Li$_{2}$TeF$_{6}$ (space group P312, #149) / DFT (r2SCAN) / calculated band gap 3.68 eV
KNaMgCdBi2 (space group Pmm2) / rev-vdW-DF2 / calculated band gap 0.00 eV
Pt$_{4}$Ag$_{3}$Sn (space group I4/mmm, #139), biaxially strained by +1.2% in the (110) plane / hybrid DFT (HSE06) / calculated band gap 0.00 eV
dihafnium sulfide (Hf$_{2}$S) (space group P6$_{3}$/mmc, #194), -2.4% [1$\bar{1}$00] uniaxial strain / DFT-LDA / calculated band gap 0.00 eV
Ru$_{4}$NiAl$_{5}$ (space group C2/m, #12) / DFT (r2SCAN) / calculated band gap 0.00 eV
NbW2Al (space group I4/mmm) / DFT (r2SCAN) / calculated band gap 0.00 eV
Ni4AgSn2Sb (space group I4/mmm), on the lattice of Ni4InSn2Sb / hybrid DFT (HSE06) / calculated band gap 0.00 eV
AlIrLi2 (space group I4/mmm), on the lattice of MgIrLi2 / LAK / calculated band gap 0.00 eV